DFT results

Q: What does r²SCAN+rVV10 give for a surface Al atom (bonded to 3 N, and to C of the adsorbate; 0.2 Å above the adsorbate-free surface's top heavy atom) beside reacted hexafluorobutadiene (split into 3 × F (on Al) and C4F3 (on Al and N)) on bare AlN(10-10) surface (coverage 1.08 per nm²) (remark: other products may be lower)?
A: The shortest bond length Al-N is 1.88 Å, the longest bond length Al-N is 1.96 Å and the bond length Al-C (to the adsorbate) is 2.00 Å.